At the hybrid DFT (HSE06) level, the (111) face of RhPt3 (space group No. 221) (film 6.7 angstroms in thickness) (remark: doubtful: it includes the strain energy of another functional's geometry) shows a γ_surf of 1.89 J m-2.

According to hybrid DFT (HSE06), substitutional germanium on the oxygen site (Ge_O) (site 1 of 2) in aluminum(III) oxide (Al2O3) (space group No. 60) (on 1 of 24 sublattice sites) has a unit-cell parameter a of 6.906 Å, a cell length b of 4.907 Å, a c-axis length of 5.369 Å, a mean distance between the dopant and its 4 nearest neighbours of 2.291 Å and a per-atom volume change ΔV/V0 of 9.932 %.